Simulation summary

Task: estimate the r2SCAN meta-GGA result for 3R-Ta2CS2 (R-3m).
Answer: formation energy -1.06 eV per atom

Task: estimate the r²SCAN+rVV10 result for As2 K1 Rh2 (I4/mmm).
Answer: magnetic moment 0.00 μB per atom

Task: estimate the HSE06 hybrid DFT result for Hf1 N2 Zn1 (R-3m).
Answer: volume 11.2 Å³ per atom

Q: What does r2SCAN meta-GGA give for Mg4 O9 Sb2 (P-3c1)?
A: The volume is 10.8 Å³ per atom.